According to DFT (PBEsol), Au₄Ni₃ in I4/mmm (-1.2% uniaxial strain along [100]) has a lattice constant c of 24.82 Å, a density of 16.16 g/cm³, a mean distance to the nearest neighbour of 2.560 Å, a shortest distance from Au to its first shell of neighbours of 2.629 Å, a longest distance from Au to its first shell of neighbours of 3.012 Å and a mean transverse strain of 0.582 %.

According to DFT (PBEsol), Pb5STe4 in R-3m (+0.75% biaxial strain in the (11-20) plane) has a calculated band gap of 0.46 eV.

At the r2SCAN meta-GGA level, Al₂C₂Cr₃Ta in P3m1 shows a lattice constant a of 2.904 Å, a lattice constant c of 12.94 Å, a density of 7.291 g/cm³ and a mean distance to the nearest neighbour of 2.159 Å.

At the r2SCAN meta-GGA level, CoGaMo₄S₈ in F4̄3m shows a calculated band gap of 0.00 eV.